formula & space group & case & functional & remark & substitution energy [eV] \\
\hline
InCu₃O₂ & No. 166 & Hg dopant on an In site (HgIn), 1-in-4 replacement & PW91 & doubtful: it includes the strain energy of another functional's geometry & 0.1 \\
3C-SiC & - & In dopant on a Si site (InSi), 1-in-27 replacement & GGA-PBE & - & 4.5 \\
A-type Y2O3 & P-3m1 & Sc substituting for Y, 1 in 18 & GGA-PBEsol & doubtful: it includes the strain energy of another functional's geometry & 0.3 \\
Cu₂Sb & No. 129 & Fe dopant on a Cu site (FeCu) (12-fold site), 1-in-16 replacement & PET-OMat-S (machine-learned potential) & - & 0.3 \\
TiMoS₂Se₂ & No. 187 & Br dopant on a S site (BrS), 1-in-8 replacement & GGA-PBEsol & doubtful: it includes the strain energy of another functional's geometry & -0.5 \\
Ga₄Al₄As₃Sb₅ & No. 1 & Hg dopant on a Ga site (HgGa) (site 1 of 4), 1-in-8 replacement & GGA-PBE & - & 0.9 \\
Hf₂Zr₂CN₃ & No. 166 & O dopant on a N site (ON) (next to 3 Hf and 3 Zr), 1-in-12 replacement & GGA-PBE & - & -1.5 \\
InAlO₂ & No. 194 & Cd dopant on an In site (CdIn), 1-in-8 replacement & r²SCAN & doubtful: it includes the strain energy of another functional's geometry & 0.6 \\